Compound & Space group & System & Theory & Remark & Electron affinity (EA) [eV] \\
\hline
Mg1 O4 Sn3 & - & neutral V$_{\mathrm{Mg}}$ in a sheet, cell size N$_{atoms}$ = 32 & DFT-r2SCAN & doubtful & 4.6 \\
C1 Mg1 N2 & - & (11$\bar{2}$0)-oriented film, ~8 Å thick & HISS+SOC & - & 1.4 \\
ordered CdS$_{0.2}$Se$_{0.8}$(100) surface & No. 119 & film 4.3 angstroms in thickness & HISS & - & 3.5 \\
O6 Ta2 Zn1(100) surface & No. 44 & film 11.3 angstroms in thickness & DFT-HSE06 & - & 2.7 \\
BeHgZnS3 & Imm2 & (100) surface, 3.7 Å film & DFT-HSE06 & - & 3.2 \\
CuPt-ordered InP$_{0.5}$As$_{0.5}$(11$\bar{2}$0) surface & No. 160 & film 6.3 angstroms in thickness & HSE06@PBE & - & 4.3 \\
Cl4 Cs1 Cu2 Tl1(010) surface & No. 23 & film 11.9 angstroms in thickness & DFT-PBEsol & - & 2.5 \\
Ge1 K2 Mg1 S4(100) surface & No. 121 & film 3.8 angstroms in thickness & DFT-PBEsol & - & 3.2 \\